DFT results

Ta₅Ga₂Si (tantalum gallium silicide) in Fmmm / r2SCAN meta-GGA / unit-cell parameter a: 9.360 angstrom / lattice parameter b: 9.360 angstrom / lattice parameter c: 11.96 angstrom
Ti₃MoGa₂ intermetallic in P4/mmm, point defect Al_{Ga}, substitution level 1/8 / HSEsol / density of electronic states g(E) within roughly 0.4 eV on either side of the Fermi level: 0.402 states/eV per atom
FeCo₄Ge (iron cobalt germanide) in C2/m, (110) face, t_film = 12.6 Å / HISS (remark: doubtful: it includes the strain energy of another functional's geometry) / surface energy per unit area: 1.4 J m⁻²
delafossite YCuO2 in R-3m, Nb substituting for Cu, 25% Nb / r2SCAN meta-GGA / total spin magnetic moment of the cell: 2 μ_B
WReS₃Se in Cm, sheet, 2 monolayers / rVV10 / cleaving energy: 0.5 J m⁻²
Mn4Rh4CoIr3Si4 in P-43m / r2SCAN meta-GGA / magnetic moment per atom: 1.3 μ_B/atom
Ga₂V₂O₇ (gallium vanadium oxide) in C2/m, (110) face, t_film = 14.6 Å / HISS (remark: doubtful: the cells may be in different spin or electronic states, so their differences needn't come from the stated change) / EA: 4.7 eV
Sn₆AsTe₃S₂ in C2/m, (010) face, t_film = 6.4 Å / GGA-PBEsol / density of electronic states g(E) within roughly 0.2 eV on either side of the Fermi level: 0.273 states/eV per atom
Ru₅Rh intermetallic in R32, (10-10) face, t_film = 8.1 Å / r²SCAN+D3(BJ) / work function: 4.4 eV
As₂SSe₂ in R-3m, neutral point defect As_{S}, 35-atom supercell, referenced to the pure elements / r²SCAN+D3(BJ) (remark: doubtful: the cells may differ in a second way, such as a distortion that only some of them made, so their differences needn't come from the stated change) / energy of formation: 1.0 eV
MgLa₁₂Al₃ intermetallic in P4/mmm, neutral point defect Mg_{La} (site 1 of 5), 32-atom supercell / r2SCAN meta-GGA / density of electronic states g(E) within roughly 0.4 eV on either side of the Fermi level: 1.127 states/eV per atom
VCrB₂ (vanadium chromium boride) in Amm2, point defect Ti_{V}, substitution level 1/7 / HSE06 hybrid DFT / substitutional energy: -0.1 eV
chalcopyrite-type ZnSiP₂ / DSH / computed largest energy gap near the Fermi level: 2.012 eV / computed ε(lowest unoccupied) − ε(highest occupied): 2.012 eV; vs measured: band gap 2.13 eV (77 K, pseudodirect, possibly indirect or defect-related; E perpendicular to c, absorption)
Ti2ZnSb3 in P-4m2, Au substituting for Zn, 1 in 4 / DFT-LDA / density of electronic states g(E) within roughly 0.4 eV on either side of the Fermi level: 0.671 states/eV per atom
VRh3Ga2 in P4/mmm, (110) surface, 8.0 Å film / HSE06 hybrid DFT / density of electronic states g(E) within roughly 0.2 eV on either side of the Fermi level: 0.428 states/eV per atom
Sr2SnI6 in C2/m, sheet, 1 layer / HISS+SOC / computed bandgap: 3.2 eV
NdTeCl in P4/nmm / PET-OMat-S (machine-learned potential) / formation enthalpy: -1.9 eV atom⁻¹
LaGa3 in P63/mmc, neutral La-on-Ga antisite, 24-atom cell, Ga-rich / r2SCAN meta-GGA / energy of formation: 4.1 eV
Mg3Pt4Cd in Fmmm / HLE17 / computed bandgap: 0.0 eV
IrRh₂In₃ intermetallic in Cmmm / HSE12s / computed bandgap: 0.0 eV
wolframite InNbO₄, (001) face, t_film = 5.1 Å / GGA-PBEsol / EA: 4.3 eV
Cd3Sn4HgTe8 in C2/m, Pb substituting for Sn (site 1 of 2), 1 in 8 / r2SCAN meta-GGA / unit-cell parameter a: 15.14 angstrom / lattice parameter b: 8.863 angstrom / lattice parameter c: 7.667 angstrom / mean distance between the dopant and its 6 nearest neighbours: 3.202 angstrom / relative change in volume per atom: 0.575 %
Hf₄PtS₁₀ (hafnium platinum sulfide) in C2/m, sheet, number of layers: 1 / rVV10 / EA: 5.2 eV
In₅NP₄ in R3m, (11-20) face, t_film = 6.1 Å / r2SCAN meta-GGA / computed bandgap: 0.9 eV
K2NaBP2 in C2/m, neutral K vacancy (8-fold site), 36-atom cell / GGA-PBEsol (remark: doubtful) / total spin magnetic moment of the cell: 0.245 μ_B / maximum site-projected spin moment: 0.013 μ_B
Ru₂PtAl₃ intermetallic in Cmmm / GGA-PBEsol (remark: without LO-TO splitting) / highest-frequency Γ mode without LO–TO splitting: 353 cm⁻¹
LaIr₂Al₂ intermetallic in P4/nmm / r2SCAN meta-GGA / unit-cell parameter a: 4.296 angstrom / lattice parameter c: 10.24 angstrom / crystallographic density D_x: 10.15 g/cm^3 / average nearest-neighbor distance: 2.655 angstrom / minimum atomic pair distance r_min: 2.469 angstrom
FeCo₂NiSe₆ (iron cobalt nickel selenide) in R3, point defect Pt_{Co} (site 2 of 2), substitution level 1/6 / HSE06 hybrid DFT / substitutional energy: 0.3 eV
MnSb₄Se₇ in C2/m, neutral point defect Cuᵢ, 36-atom supercell, referenced to the pure elements / SevenNet-l3i5 (machine-learned potential) (remark: not the ground state) / energy of formation: 0.2 eV
LuScPd₂ intermetallic in Immm / GGA-PBEsol / compression modulus: 118 GPa
Au₈Ge (gold germanide) in I4/mmm, neutral point defect Ge_{Au} (next to 10 Au and 2 Ge), 27-atom host supercell, Ge-rich regime / BEEF-vdW (remark: doubtful: it includes the strain energy of another functional's geometry) / energy of formation: 0.5 eV
Ir₅Rh₂Co₇ intermetallic in P3m1, point defect Pt_{Co} (site 6 of 7), 14.3% Pt-doped / DFT-LDA / density of electronic states g(E) within roughly 0.4 eV on either side of the Fermi level: 2.004 states/eV per atom / maximum site-projected spin moment: 0.002 μ_B / spin polarisation near the Fermi level: -6.95 %